First-principles data

Within HSE06, the Mg interstitial (Mg<sub>i</sub>) in 1T-hafnium(IV) sulfide (P-3m1) is found to have a nearest-neighbor Mg-S distance (charge state +2) of 2.56 Å.